Calculated properties

Compound & Case & Theory & Remark & Initial-state O 1s binding-energy shift (relative to its element's mean in the defect-free film) [eV] & Initial-state O 1s binding-energy shift (relative to the same atom without the defect) [eV] \\
\hline
amorphous InGaZnO$_4$ & O atom (bonded to 2 Ga and 2 Zn; 2.75 Å from the defect) at an O vacancy holding two H (charge +2; as one H on metal and a hydroxyl; the missing O was bonded to 2 Ga and 1 Zn; nearest metals Ga at 2.0 Å, Zn at 2.1 Å, Ga at 2.5 Å, Ga at 3.1 Å and In at 3.4 Å) & r2SCAN & not checked against measurements; a learned potential made the glass; without the cell's charged background, about 0.2 eV higher per unit of positive charge; with the core hole its sign may differ & 1.08 & 0.48 \\